Computed values

## reaction [Fe(C₂H₃N₃)(H₂O)₅]²⁺ + C₂H₃N₃ ⇌ [Fe(C₂H₃N₃)₂(H₂O)₄]²⁺ + H₂O in aqueous solution, ligand, in any protonation state: 1,2,4-triazole
r²SCAN-D4/SMD//B3LYP-D4 with 12 explicit outer waters results
remark: the same calculation in ωB97M-V/SMD missed its lab check; the method's mean absolute error on like measurements is 2.9 log units
log K for binding at 25 °C: -0.2

## solution-phase equilibrium C₃H₄N₂ + [Cu(C₃H₄N₂)₂(H₂O)₄]²⁺ ⇌ [Cu(C₃H₄N₂)₃(H₂O)₂]²⁺ + 2 H₂O (solvent: water), ligand, in any protonation state: imidazole
ωB97M-V/SMD//B3LYP-D4 with no outer waters results
remark: this method missed its lab check; the method's mean absolute error on like measurements is 9.3 log units
log K for binding at 25 °C: 5.5
standard Gibbs free energy of reaction at 25 °C: -31.2 kJ mol⁻¹

## the aqueous equilibrium [Ir(H2O)6]³⁺ + CH2N5⁻ ⇌ [Ir(CH3N5)(OH)(H2O)4]²⁺ + H2O, ligand, in any protonation state: 5-aminotetrazolate
PBE0-D3(BJ)/SMD//B3LYP-D4 with 12 explicit outer waters results
remark: the same calculation in ωB97M-V/SMD missed its lab check; the method's mean absolute error on like measurements is 3.3 log units; a structure keeps a stray imaginary mode
log K for binding at 25 °C: 10.9

## the aqueous equilibrium [Ce(C2H4O2)(OH)(H2O)7]³⁺ + C2H3O2⁻ ⇌ [Ce(C2H3O2)2(H2O)6]²⁺ + 2 H2O, ligand, in any protonation state: acetate
PBE0-D3(BJ)/SMD//B3LYP-D4 with 12 explicit outer waters results
remark: the same calculation in ωB97M-V/SMD missed its lab check; the method's mean absolute error on like measurements is 3.3 log units
log K for binding at 25 °C: 3.6

## C₃H₄N₂ binding to [Cr(C₃H₄N₂)(H₂O)₅]³⁺ in water (giving [Cr(C₃H₄N₂)₂(H₂O)₄]³⁺ + H₂O), ligand, in any protonation state: pyrazole
ωB97M-V/SMD//B3LYP-D4 with 12 explicit outer waters results
remark: this method missed its lab check; the method's mean absolute error on like measurements is 2.5 log units
log K for binding at 25 °C: 4.1
standard Gibbs free energy of reaction at 25 °C: -23.6 kJ mol⁻¹

## ligand substitution [Ce(H₂O)₈]³⁺ + CO₃²⁻ → [Ce(CO₃)(H₂O)₇]⁺ + H₂O in water, ligand, in any protonation state: carbonate
r²SCAN-D4/SMD//B3LYP-D4 with no outer waters results
remark: the same calculation in ωB97M-V/SMD missed its lab check; the method's mean absolute error on like measurements is 10.1 log units; Ce's f orbital was held fixed, which can move it by several kJ/mol
log K for binding at 25 °C: 20.2

## the aqueous equilibrium [Pd(H2O)4]²⁺ + C10H12N2O8⁴⁻ ⇌ [Pd(C10H12N2O8)]²⁻ + 4 H2O, ligand, in any protonation state: ethylenediaminetetraacetate
LC-ωPBE-D3(BJ)/SMD//B3LYP-D4 with no outer waters results
remark: the same calculation in ωB97M-V/SMD missed its lab check; the method's mean absolute error on like measurements is 10.4 log units
log K for binding at 25 °C: 57.5